Simulation summary

## Ti3Nb2N5 [R-3m, #166]
SevenNet-0 (machine-learned potential) results
Hill-averaged shear modulus G_H: 96.14 GPa
Young's modulus (Voigt–Reuss–Hill average): 257.7 GPa
elastic modulus C11: 400.9 GPa
elastic modulus C12: 180.1 GPa
elastic modulus C13: 234.3 GPa
elastic modulus C33: 319.8 GPa

## InGaAlAs3 [Imm2, #44]
PET-OMat-S (machine-learned potential) results
Hill-averaged shear modulus G_H: 32.61 GPa
Young's modulus (Voigt–Reuss–Hill average): 82.28 GPa
Poisson's ratio (Voigt–Reuss–Hill average): 0.262
empirically predicted hardness H_V: 4.924 GPa
v_L (polycrystal): 4.622 km/s
polycrystalline shear wave velocity: 2.627 km/s

## NaLaTi2O6 [P4/mmm], at 12 GPa
GGA-PBE results
Hill-averaged shear modulus G_H: 105.3 GPa
Young's modulus (Voigt–Reuss–Hill average): 273.8 GPa
elastic modulus C11: 407.8 GPa
elastic modulus C12: 117.0 GPa
elastic modulus C13: 152.8 GPa

## Mg3ZnO4 [R-3m, #166]
rigid-ion Morse (force field) results
Hill-averaged shear modulus G_H: 103.6 GPa
Young's modulus (Voigt–Reuss–Hill average): 259.2 GPa
relative energy E_rel (reference: P3m1 structure): -128.7 meV/atom
Poisson's ratio (Voigt–Reuss–Hill average): 0.251
v_L (polycrystal): 8.355 km/s
polycrystalline shear wave velocity: 4.818 km/s

## Ca2BrI3 [P3m1, #156]
SevenNet-l3i5+D3(BJ) (machine-learned potential) results
Hill-averaged shear modulus G_H: 6.43 GPa
Young's modulus (Voigt–Reuss–Hill average): 16.71 GPa
elastic modulus C11: 28.96 GPa
elastic modulus C12: 10.85 GPa
elastic modulus C13: 7.91 GPa
elastic modulus C33: 17.71 GPa

## Sc3GaN4 [Pmmm, #47]
GGA-PBEsol results
Hill-averaged shear modulus G_H: 141.9 GPa
Young's modulus (Voigt–Reuss–Hill average): 348.3 GPa
Poisson's ratio (Voigt–Reuss–Hill average): 0.227
v_L (polycrystal): 8.946 km/s
polycrystalline shear wave velocity: 5.314 km/s

## WMoSi4 [P2, #3]
PET-OMat-S (machine-learned potential) results
Hill-averaged shear modulus G_H: 130.3 GPa
Young's modulus (Voigt–Reuss–Hill average): 322.6 GPa
Poisson's ratio (Voigt–Reuss–Hill average): 0.238
v_L (polycrystal): 6.884 km/s
polycrystalline shear wave velocity: 4.037 km/s
θ_D from the mean sound velocity: 558.6 K

## SrSnS2 [P21/c, #14]
SevenNet-0 (machine-learned potential) results
Hill-averaged shear modulus G_H: 12.13 GPa
Young's modulus (Voigt–Reuss–Hill average): 31.97 GPa
Poisson's ratio (Voigt–Reuss–Hill average): 0.318
v_L (polycrystal): 3.341 km/s
polycrystalline shear wave velocity: 1.726 km/s
θ_D from the mean sound velocity: 190.4 K